| compound | symmetry | case | functional | result |
|---|---|---|---|---|
| TiS | P63/mmc | - | r²SCAN | lowest zone-center optical phonon frequency (negative if imaginary) 244.4 1/cm |
| GaAlSb2 | Pmc21 | - | GGA-PBEsol | lowest zone-center optical phonon frequency (negative if imaginary) 37.89 1/cm; average κ_L at 300 K 26.77 W m⁻¹ K⁻¹; average lattice thermal conductivity of the isotopically pure crystal at 300 K 27.28 W m⁻¹ K⁻¹ |
| RbLi2SbBr6 | R-3 | +1.6% biaxial strain in the (0001) plane, other dimensions held | vdW-DF-cx | lowest zone-center optical phonon frequency (negative if imaginary) 42.98 1/cm |
| hexagonal La2O3 | P-3m1 | +2.4% biaxial strain in the (10-10) plane | r²SCAN | lowest zone-center optical phonon frequency (negative if imaginary) 97.45 1/cm |